First-principles data

1. rutile SnO₂ (P4₂/mnm, tetragonal), under +2.4% shear between [001] and [100]: rigid-ion Morse (force field) strain energy 2.709 meV/atom, σ_shear 3.000 GPa
2. L12 PtFe₃ (Pm3̄m, cubic), +1% biaxial strain parallel to (001): CHGNet 0.3.0 (machine-learned potential) strain energy 0.230 meV/atom, half-trace of the in-plane stress tensor (compression negative) 0.167 GPa
3. intermetallic Ru₅Rh (P3̄m1, trigonal), (0001) in-plane biaxial strain of +2.4%, no out-of-plane cell relaxation: GGA-PBE strain energy 31.95 meV/atom, half-trace of the in-plane stress tensor (compression negative) 14.86 GPa, DOS within ~0.4 eV of EF 1.013 states/eV per atom
4. Ti₂Pb₄Sb₂O₁₃ (Imm2, orthorhombic), +1.5% biaxial strain parallel to (100): PET-OMat-S (machine-learned potential) strain energy 4.469 meV/atom, half-trace of the in-plane stress tensor (compression negative) 3.292 GPa
5. ordered In₀.₅Al₁.₅O₃ (Cm, monoclinic), +1.6% biaxial strain parallel to (001): SevenNet-l3i5 (machine-learned potential) strain energy 2.406 meV/atom, half-trace of the in-plane stress tensor (compression negative) 2.320 GPa
6. Bi₂Se₂Te, freestanding sheet, biaxially strained in plane by -0.75%: PET-OMat-S (machine-learned potential) strain energy 0.684 meV/atom, average in-plane stress (tensile positive) -0.493 N/m
7. titanium vanadium molybdenum nitride Ti₂VMoN₄ (Cm, monoclinic), (010) in-plane biaxial strain of +3.6%, no out-of-plane cell relaxation: PET-MAD-S 1.6 (machine-learned potential) strain energy 40.83 meV/atom, half-trace of the in-plane stress tensor (compression negative) 17.21 GPa
8. GaAlAsSb (P3m1), +1.6% uniaxial strain along [0001]: r²SCAN strain energy 2.614 meV/atom, uniaxial normal stress (compression negative) 2.028 GPa
9. CdZnSSe (P3m1), +2.25% shear strain between [0001] and [11-20]: PET-MAD-S 1.6 (machine-learned potential) strain energy 0.636 meV/atom, σ_shear 0.381 GPa
10. intermetallic MnNiAl (P6₃/mmc, hexagonal), uniaxial strain ε = +1% along [11̄00]: PET-OMat-S (machine-learned potential) strain energy 0.806 meV/atom, uniaxial normal stress (compression negative) 2.043 GPa
11. Al3In (Pm-3m), -0.75% biaxial strain in the (111) plane: MACE-MPA-0 (machine-learned potential) strain energy 0.454 meV/atom, half-trace of the in-plane stress tensor (compression negative) -0.535 GPa
12. Zn₆SeTe₅ (P3m1, trigonal), uniaxial strain ε = +2% along [11̄00]: PET-OMAD-S+D3(BJ) (machine-learned potential) strain energy 2.120 meV/atom, uniaxial normal stress (compression negative) 1.300 GPa
13. tin lead germanide SnPbGe₂ (P4̄m2, tetragonal), uniaxial strain ε = -3% along [001]: GGA-PBE (remark: doubtful: it includes the strain energy of another functional's geometry) strain energy 8.373 meV/atom
14. Cd₂PbSSe₂ (P3̄m1, trigonal), +2.4% biaxial strain parallel to (0001): WC strain energy 7.887 meV/atom, half-trace of the in-plane stress tensor (compression negative) 2.176 GPa
15. Ni2GeSi (P21), -0.5% biaxial strain in the (001) plane: PET-MAD-S 1.6 (machine-learned potential) (remark: doubtful: it relaxed to a cell whose proportions differ from the given one's by over 8%) strain energy 0.263 meV/atom, half-trace of the in-plane stress tensor (compression negative) -0.620 GPa
16. SnSi₅C₆ (P3m1, trigonal), uniaxial strain ε = -1.5% along [0001]: GGA-PBEsol strain energy 3.896 meV/atom, uniaxial normal stress (compression negative) -7.423 GPa
17. cobalt nickel boride CoNiB (Ima2, orthorhombic), -1% biaxial strain parallel to (001): MACE-MPA-0 (machine-learned potential) strain energy 2.153 meV/atom, half-trace of the in-plane stress tensor (compression negative) -3.990 GPa
18. titanium vanadium oxide TiVO₄ (P4̄2₁m, tetragonal), +1.5% biaxial strain parallel to (100): MACE-MPA-0 (machine-learned potential) strain energy 4.155 meV/atom, half-trace of the in-plane stress tensor (compression negative) 4.293 GPa
19. BiNa₂SbO₆ (R3, rhombohedral), +0.5% biaxial strain parallel to (0001): PET-OMat-S (machine-learned potential) strain energy 0.516 meV/atom, half-trace of the in-plane stress tensor (compression negative) 1.138 GPa
20. ordered YSc₀.₅In₀.₅N₂ (C2/m, monoclinic), uniaxial strain ε = +1.2% along [001]: PET-MAD-S 1.6+D3(BJ) (machine-learned potential) strain energy 1.525 meV/atom, uniaxial normal stress (compression negative) 3.086 GPa
21. ordered PbS₀.₈₇₅Se₀.₁₂₅ (P2/m, monoclinic), +1.5% biaxial strain parallel to (001): MACE-MPA-0 (machine-learned potential) strain energy 2.509 meV/atom, half-trace of the in-plane stress tensor (compression negative) 0.961 GPa
22. BaSrTiPbO6 (Pmm2), +2.4% biaxial strain in the (001) plane: r²SCAN strain energy 13.33 meV/atom, half-trace of the in-plane stress tensor (compression negative) 6.138 GPa
23. intermetallic Zn₂Al₅ (C2/m, monoclinic), +3% biaxial strain parallel to (001): MACE-MPA-0 (machine-learned potential) strain energy 6.985 meV/atom, half-trace of the in-plane stress tensor (compression negative) 2.222 GPa
24. RuLaSrBaO₆ (R3, rhombohedral), -3% biaxial strain parallel to (0001): SevenNet-l3i5+D3(BJ) (machine-learned potential) strain energy 9.879 meV/atom, half-trace of the in-plane stress tensor (compression negative) -2.425 GPa
25. hexagonal La₂O₃ (P3̄m1, trigonal), under +6.75% shear between [11̄00] and [112̄0]: WC strain energy 10.75 meV/atom, σ_shear 3.152 GPa
26. Sr4Cd4Pb3Te3 (Cm), -4.5% biaxial strain in the (001) plane: PET-OMAD-S (machine-learned potential) strain energy 18.04 meV/atom, half-trace of the in-plane stress tensor (compression negative) -2.167 GPa
27. ordered Mg₀.₅Zn₀.₅O (P3m1, trigonal), uniaxial strain ε = -1% along [11̄00]: RPBE strain energy 0.507 meV/atom, uniaxial normal stress (compression negative) -1.200 GPa
28. calcium zinc oxide Ca₄ZnO₅ (I4/mmm, tetragonal), uniaxial strain ε = -3% along [001]: PET-MAD-S 1.6+D3(BJ) (machine-learned potential) strain energy 8.695 meV/atom, uniaxial normal stress (compression negative) -7.598 GPa
29. ordered Mg₀.₅Cd₀.₅Se (R3m, rhombohedral), -0.5% biaxial strain parallel to (101̄0): GGA-PBE strain energy 0.296 meV/atom, half-trace of the in-plane stress tensor (compression negative) -0.335 GPa
30. yttrium scandium tantalum oxide YScTa₂O₈ (P2, monoclinic), uniaxial strain ε = +1.5% along [100]: MACE-MPA-0 (machine-learned potential) strain energy 1.358 meV/atom, uniaxial normal stress (compression negative) 2.383 GPa
31. intermetallic Au₃InSn₄ (P3̄m1, trigonal), -1.5% biaxial strain parallel to (112̄0): PET-MAD-S 1.6 (machine-learned potential) strain energy 1.936 meV/atom, half-trace of the in-plane stress tensor (compression negative) -0.878 GPa
32. ordered WSe₁.₅Te₀.₅, freestanding sheet, uniaxial ΔL/L0 = +2.25% along the in-plane direction orthogonal to a shortest lattice vector: GGA-PBE strain energy 5.145 meV/atom, uniaxial stress (tension positive) 2.220 N/m